| compound | symmetry | system | theory | remark | result |
|---|---|---|---|---|---|
| amorphous InGaO_x (In/Ga = 3/1) | - | O atom (neighbours Ga at 1.82 Å (which has 4 O), In at 2.08 Å (5 O), In at 2.13 Å (5 O)), defect-free, melt-quenched sample 3, broadened by 1 eV, energy scale aligned to the experimental peak of ZnO | r²SCAN with a full core hole | such values missed their lab check; a learned potential made the glass | oxygen K-edge XAS onset (0.25 Mb cross-section threshold) 531.59 eV; centroid energy of the O K-edge absorption spectrum between 528 and 548 eV 538.62 eV; O K-edge XAS peak position (1st of 2 peaks) 534.4 eV; O K-edge absorption peak energy (2nd of 2 peaks) 539.0 eV |
| three-step thermal ALD of NiSi2 with Ni(CO)4, Si2Cl6 and H2 pulses, in that order, on Si-terminated NiSi2(111) | - | doses: 10 Pa for 2 s then 100 Pa for 10 s then 100 Pa for 10 s, with 5 s purges | a mean-field microkinetic model on RPBE//rev-vdW-DF2 (worse than guessing on published processes) | this model missed its lab check; growth from the precursor alone may be false; the model has no sink for the precursor's carbon, so any that stays limits growth; saturation is unsure, as dense layers rebuild the surface; no growth of NiSi2; that may be false, as this functional puts deposition too far uphill | net Ni GPC at 400 °C 0.00 atoms/nm²; net Si GPC at 400 °C 0.00 atoms/nm² |
| W(CO)6 adsorbed on fluorinated monoclinic ZrO2(-111), with 18.0 F per nm² | - | coverage 0.75 per nm², intact | RPBE-D3//r²SCAN+rVV10 | not checked against measurements; the surface is metastable, as it has a lower form; a bond of the surface opens | electronic adsorption energy ΔE_ads, exothermic negative -0.38 eV |
| the aqueous cleavage of the Si-O bond of SiF3-OSi(CH3)3 (a cluster model of a silylated oxide or low-k film) by water | - | 3 further explicit waters, in pure water, associative path | PBE0-D3(BJ)/SMD//B3LYP-D4 | this method missed its lab check; a lower path may exist | ΔG‡(25 °C, largest rise from reactants or any earlier minimum) 76.2 kJ mol⁻¹; log10 k (Eyring, per bond, k in s⁻¹, 25 °C, pure water) -0.6 |
| free-standing Hf0.5Zr0.5O2 slab (parent phase: polar orthorhombic Pca21, orientation: (001), cation layers: 3) | - | P ∥ c, alternating Hf/Zr planes, unpassivated | r²SCAN+rVV10 | the same calculation in HSE06 missed its lab check; it may have no barrier to the lower form; only metastable; the k-mesh can miss a band edge | bulk-referenced IP on the positive side of the polarization 6.32 eV; E_vac − E_VBM(bulk) at the negative polar surface 8.70 eV |
| the gas-phase reaction SiH2F2 → SiF2 + H2 | - | - | r²SCAN+rVV10//PBE0-D3(BJ) | the same calculation in ωB97M-V missed its lab check on main-group barriers | one-step enthalpy of activation, 298 K 336.0 kJ mol⁻¹ |
| Hf1 Si1 W1 | Pnma, #62 | DFT-r2SCAN optimised structure, b0 < a0 < c0 | HSE | - | average Fermi velocity 5.31 ×10⁵ m/s |
| [Ru(NH3)4(H2O)2]³⁺(aq) | - | octahedral coordination, spin doublet | ωB97M-V/SMD//B3LYP-D4 with 12 explicit outer waters | - | total intrinsic atomic orbital (IAO) charge on the outer waters 0.57 e |
| β-Si3N4(0001) with 6.0 NH2 and 6.0 NH per nm² | - | etch step (*N)2SiF2 + HF(g) + MeOH(g) → (*N)SiF3 + *NH + CH3OH(g) (HF breaking the Si-N back bond, with MeOH as the proton's relay; once the site has reacted with 1 HF; the site also has a dative bond to *NH2), 1.50 nm² cell | r²SCAN+rVV10 | not checked against measurements; a better way to the gas may need less | E_des of the gaseous product 0.54 eV |
| gas-phase ligand-exchange reaction TiI4 + SiH2Cl2 → TiHI3 + SiHCl2I | - | - | ωB97M-V//ωB97X-D3(BJ) | not checked against measurements | ΔrH(298 K) 80.3 kJ mol⁻¹; ΔG of reaction at 100 °C and 1 bar 68.1 kJ mol⁻¹; ΔG of reaction at 200 °C and 1 bar 64.1 kJ mol⁻¹; ΔG of reaction at 300 °C and 1 bar 59.9 kJ mol⁻¹; ΔG of reaction at 400 °C and 1 bar 55.6 kJ mol⁻¹ |
| RhH(PF3)3 adsorbed on Rh(111) already carrying 5.1 P adatoms per square nanometre | - | periodic surface cell of 1.57 square nanometres | rev-vdW-DF2 | - | nearest surface P distance from adsorbate Rh 2.46 Å; minimum Rh(ads)-Rh(surf) bond distance 2.89 Å; nearest surface Rh distance from adsorbate H 1.83 Å; longest rhodium-phosphorus bond length in the adsorbate 2.28 Å; longest fluorine-phosphorus bond length in the adsorbate 1.58 Å; Rh–H bond length in the adsorbate 1.92 Å |
| clean (0001) facet of Ru | - | inhibitor layer of benzotriazole (bound by benzotriazole → C6H5N3*), 0.6 molecules per nm² in a 1.57 nm² surface cell | r²SCAN+rVV10 | - | average C-Ru bond length to the surface 2.37 Å; average N-Ru bond length to the surface 2.08 Å; mean Bader charge of the largest adsorbed fragment of a molecule -1.51 e; change in the cell's dipole moment from the uninhibited surface (positive if its positive end points outward) 0.58 e Å |